DFT results

crystal, space group, system, method, density of states within about 0.2 eV of the Fermi level [states/eV per atom]
Ta2AsP, No. 44, -1.5% equibiaxial strain in (001), TPSS, 0.132